Simulation summary

1. zinc-blende GaAs (F-43m), Sn on Ga's site next to interstitial H, charge +1, spin 1/2, about C3v symmetry, nucleus: As with 1 H at 1.56 Å, 3 Ga at 2.48 Å and 1 Sn at 2.95 Å, 2.95 Å from the atom with the most spin: DD-PBE0 on HSE06 geometries (remark: this charge is never the stable one; the isotropic part lacks core polarization) isotropic ⁷⁵As hyperfine coupling a 390 MHz, axial ⁷⁵As hyperfine coupling b (A∥ = a + 2b) -11.1 MHz